Ru3Pt (P-6m2); DFT (PBE); DOS within ~0.2 eV of E_F: 0.841 states/eV per atom; average Fermi velocity: 4.875 10⁵ m/s
CsCl-type ruthenium aluminide, +1.6% uniaxial strain along [110]; DFT (PBEsol); DOS within ~0.2 eV of E_F: 0.778 states/eV per atom; average Fermi velocity: 5.635 10⁵ m/s; ħω_p (directional average): 7.839 eV; ρ_0λ averaged over transport directions: 5.543 10⁻¹⁶ Ω m²; strain energy: 3.208 meV per atom; σ (uniaxial, tension positive): 4.780 GPa
trigonal Ni2Ga3 (P-3m1), +2% biaxial strain in the (0001) plane; LDA+SOC; DOS within ~0.2 eV of E_F: 0.295 states/eV per atom
Ti3SiCN3 (P4mm); r2SCAN meta-GGA; DOS within ~0.2 eV of E_F: 0.285 states/eV per atom
diamond cubic tin, at 4 GPa; MS2; DOS within ~0.2 eV of E_F: 0.019 states/eV per atom
CaF2-type platinum dialuminide, on the lattice of PtGa2; r2SCAN meta-GGA; DOS within ~0.2 eV of E_F: 0.377 states/eV per atom; average Fermi velocity: 10.38 10⁵ m/s; ħω_p (directional average): 8.088 eV; ρ_0λ averaged over transport directions: 8.316 10⁻¹⁶ Ω m²
LaRu2Si2 (I4/mmm); LAK; DOS within ~0.2 eV of E_F: 0.412 states/eV per atom
tetragonal TiTaNbAl5 (P4/mmm); DFT-LDA; DOS within ~0.2 eV of E_F: 0.367 states/eV per atom
tetragonal TaMo (P4/nmm), on the lattice of WMo; DFT (PBE); DOS within ~0.2 eV of E_F: 0.566 states/eV per atom; average Fermi velocity: 7.596 10⁵ m/s
tetragonal HfTiCN (P4/mmm), on the lattice of HfZrCN; DFT (PBEsol); DOS within ~0.2 eV of E_F: 0.324 states/eV per atom; average Fermi velocity: 6.223 10⁵ m/s; ħω_p (directional average): 5.435 eV; bare in-plane plasma frequency ω_p,ab: 5.335 eV; c-axis unscreened plasma energy: 5.629 eV; ρ_0λ averaged over transport directions: 11.03 10⁻¹⁶ Ω m²
tetragonal Ta2RuCu (I4/mmm); revPBE; DOS within ~0.2 eV of E_F: 0.711 states/eV per atom; average Fermi velocity: 4.722 10⁵ m/s
B2 IrAl; r2SCAN meta-GGA (remark: doubtful); DOS within ~0.2 eV of E_F: 0.206 states/eV per atom